{"compound": "clean C54-TiSi2(001) with adsorbed B2H6", "system": "coverage 0.64 per nm², intact", "method": "r2SCAN+rVV10", "remark": "the thin slab distorts; the surface is metastable, as it has a lower form; at best metastable, as a reacted form is lower in r2SCAN+rVV10", "d_min(B_ads-Ti_surf) [Å]": 2.37, "d_min(H_ads-Ti_surf) [Å]": 2.07, "largest change in B-H bond length on adsorption [Å]": 0.023}